Simulation summary

compound  system  theory  remark  initial-state O 1s binding-energy shift (relative to its element's mean in the defect-free film) [eV]  initial-state O 1s binding-energy shift (relative to the same atom without the defect) [eV]
low-density a-InGaZnO4 (ρ = 5.53 g/cm³)  O atom (bonded to 1 In, 1 Ga and 2 Zn; 2.59 Å from the defect) at an O vacancy holding one H (charge -1; as H on metal; the missing O was bonded to 2 In, 1 Ga and 1 Zn; nearest metals Zn at 1.9 Å, Ga at 2.0 Å, In at 2.6 Å, In at 2.8 Å and Ga at 3.2 Å)  r²SCAN  not checked against measurements; a learned potential made the glass; metals trap two of the electrons, and in HSE06 such forms are almost never as stable as charge +1; without the cell's charged background, about 0.2 eV higher per unit of positive charge; with the core hole its sign may differ  0.30  0.23